Calculated properties

K2RbCl3 (110) surface in No. 139, 9.5 Å film; PET-MAD-S 1.6+D3(BJ) (machine-learned potential); surface energy: 0.21 J/m²
Li2CdPd in No. 225, Ga_Pd, 1 in 8; DFT (PBEsol); density of states within about 0.4 eV of the Fermi level: 0.313 states/eV per atom